tetragonal B3N2As (space group I-4m2, no. 119), uniaxially strained by +1.5% along [110] / PBEsol / energy relative to the unstrained cell 2.406 meV/atom / uniaxial stress, positive in tension 6.561 GPa
antiperovskite Sr3NSb (space group Pm-3m), -2% biaxial strain in the (001) plane / r2SCAN / energy relative to the unstrained cell 9.296 meV/atom / mean in-plane stress, positive in tension -2.716 GPa
tetragonal Al4GaP2As3 (space group I-4m2, no. 119), uniaxially strained by -1.5% along [110] / LDA / energy relative to the unstrained cell 1.241 meV/atom / uniaxial stress, positive in tension -1.218 GPa
rhombohedral Au2InSb (space group R-3m, no. 166), uniaxially strained by +2.4% along [1-100] / HSE06 (remark: doubtful) / energy relative to the unstrained cell -0.705 meV/atom
3R-zinc indium sulfide, +1.5% biaxial strain in (0001), no Poisson relaxation / optB88-vdW+U / energy relative to the unstrained cell 4.098 meV/atom / mean in-plane stress, positive in tension 1.963 GPa
Sr4Ti3O10 (space group I4/mmm), +0.5% biaxial strain in the (001) plane / TM / energy relative to the unstrained cell 0.531 meV/atom / mean in-plane stress, positive in tension 1.641 GPa
monoclinic Ga2PtRh3 (space group P2/m, no. 10), +3% biaxial strain in (001), no Poisson relaxation / MACE-MPA-0 (machine-learned potential) / energy relative to the unstrained cell 32.21 meV/atom / mean in-plane stress, positive in tension 10.86 GPa
trigonal Al2GaScN4 (space group P3m1, no. 156), uniaxially strained by -1.5% along [0001] / PBEsol / energy relative to the unstrained cell 1.982 meV/atom / uniaxial stress, positive in tension -3.383 GPa
monoclinic AlSiTe3 (space group C2/m, no. 12), +0.5% (001) biaxial strain / r2SCAN+rVV10 / energy relative to the unstrained cell 0.590 meV/atom / mean in-plane stress, positive in tension 0.631 GPa
tetragonal CGe2Si5 (space group I-42m, no. 121), [110]–[001] shear strain: +2.25% / r2SCAN / energy relative to the unstrained cell 2.749 meV/atom / shear stress 2.216 GPa
orthorhombic silicon ditelluride (space group Ibam, no. 72), -0.75% (001) biaxial strain / vdW-DF-cx / energy relative to the unstrained cell 0.522 meV/atom / mean in-plane stress, positive in tension -0.282 GPa
Al4PAsSb2 (space group R3m), +3.6% shear strain between [1-100] and [11-20] / PET-MAD-S 1.6 (machine-learned potential) / energy relative to the unstrained cell 3.355 meV/atom / shear stress 1.220 GPa